Calculated properties

| Crystal | System | Functional | Remark | Shift of the electron barrier (positive if the effective work function rises) [eV] |
|---|---|---|---|---|
| La_Si substitution in the TiN(001)/amorphous SiO2/TiN(001) sandwich containing 1.7 extra O per nm² | distance to the outermost electrode plane 2.9 Å, interface 1, neighbours: 1 N, 3 O, sheet density 8.6×10¹³ cm⁻² | LAK | one site in one model; the defect moves or rebonds away from this site; another form of the defect shifts it differently; only its sign was checked against measurements | -0.32 |
| extra F atom at an interstitial site in a stack of monoclinic HfO2(001) between TaC(001) electrodes | at interface 1, 2.3 Å away from the last atomic plane of the electrode, 7.5×10¹³ cm⁻² | PBEsol | one site in one model; only its sign was checked against measurements | 0.16 |
| substitutional Al_Ti defect in an o-Hf0.5Zr0.5O2 stack with TiN(111) contacts on both sides and 5.6×10¹⁴ cm⁻² of additional O | in the interfacial atomic layer of the electrode at interface 1, 3 N and 3 O nearest neighbours, areal density 6.3×10¹³ cm⁻² | LAK | one site in one model; the oxide holds a little charge at the Fermi level; only its sign was checked against measurements | -0.03 |
| Si site occupied by Y in a stack of amorphous SiO2 between two Mo(110) contacts with an extra 1.8 O per nm² | within the amorphous SiO2 layer, d = 3.9 Å from the electrode's outermost plane, interface 1, 4 O neighbours, 8.9×10¹³ cm^-2 | LAK | one site in one model; the defect moves or rebonds away from this site; includes a wider rearrangement of the stack; only its sign was checked against measurements | 0.45 |
| Mg on Si's site in a stack of amorphous SiO2 between Ru(0001) electrodes with 1.1 more O per nm² | 2.8 Å from the electrode's outer plane at interface 1, at a site bonded to 4 O, 10.5×10¹³ per cm² | r2SCAN | one site in one model; another form of the defect shifts it differently; only its sign was checked against measurements | 1.32 |
| O_i in an m-HfO2(010) stack with Mo(110) electrodes on both sides | 3.4 angstrom beneath interface no. 1 within the electrode, 9.4×10¹³ per square centimetre | r2SCAN | one site in one model; only its sign was checked against measurements | 0.01 |
| C in place of O in the a-Al2O3 stack between TiN(001) electrodes | distance to the outermost electrode plane 2.1 Å, interface 1, neighbours: 3 Al, 1 Ti, sheet density 8.6×10¹³ cm⁻² | LAK | one site in one model; includes a wider rearrangement of the stack; only its sign was checked against measurements | 0.34 |
| O vacancy in amorphous SiO2 stack with Pt(111) electrodes | distance to the outermost electrode plane 1.5 Å, interface 1, neighbours: 2 Pt, 1 Si, sheet density 9.9×10¹³ cm⁻² | PBEsol | one site in one model; includes a wider rearrangement of the stack; only its sign was checked against measurements | 0.08 |
| H on O's site in a stack of amorphous HfO2 and amorphous SiO2 between TiN(001) electrodes with 1.7 more O per nm² | 2.1 Å from the electrode's outer plane at interface 1 (with the amorphous HfO2), at a site bonded to 2 Hf + 1 Ti, 8.6×10¹³ per cm² | r2SCAN | one site in one model; only its sign was checked against measurements | -0.13 |
| Si substituting for Hf in a W(110)/monoclinic HfO2(010)/W(110) stack | 2.8 Å from the electrode surface plane at interface 1, coordinated by 5 O, 9.4×10¹³ cm⁻² | r2SCAN | one site in one model; includes another atom's leaving its site; only its sign was checked against measurements | -0.03 |
| Y on Hf's site in a stack of amorphous HfO2 between Ru(0001) electrodes | 2.7 Å from the electrode's outer plane at interface 1, at a site bonded to 5 O + 3 Ru, 10.5×10¹³ per cm² | r2SCAN | one site in one model; only its sign was checked against measurements | 0.25 |
| extra O atom at an interstitial site in a stack of monoclinic HfO2(001) between TiN(111) electrodes | at interface 1, 0.9 Å away from the last atomic plane of the electrode, 6.3×10¹³ cm⁻² | LAK | one site in one model; only its sign was checked against measurements | 0.04 |
| W on Hf's site in a stack of orthorhombic Hf0.5Zr0.5O2 between W(001) electrodes | 1.7 Å from the electrode surface plane at interface 1, coordinated by 6 O, 7.5×10¹³ cm⁻² | PBEsol | one site in one model; the defect moves or rebonds away from this site; includes another atom's leaving its site; another form of the defect shifts it differently; the oxide holds a little charge at the Fermi level; only its sign was checked against measurements | 0.25 |
| interstitial O in a heterostructure of amorphous Ta2O5 between TiN(001) electrodes | at interface 1, 1.9 Å away from the last atomic plane of the electrode, 8.6×10¹³ cm⁻² | r2SCAN | one site in one model; the defect moves or rebonds away from this site; another form of the defect shifts it differently; the oxide holds a little charge at the Fermi level; only its sign was checked against measurements | 0.05 |
| O at N's lattice site in an m-ZrO2(010) stack between TiN(001) electrodes | in the electrode, 4.2 Å from interface 1, coordinated by 6 Ti, 9.2×10¹³ cm⁻² | HSE06 | one site in one model; only its sign was checked against measurements | 0.02 |
| Al on Pt's site in a stack of monoclinic HfO2(010) between Pt(111) electrodes | in the interfacial atomic layer of the electrode at interface 1, 1 O and 9 Pt nearest neighbours, areal density 9.4×10¹³ cm⁻² | PBEsol | one site in one model; only its sign was checked against measurements | -0.02 |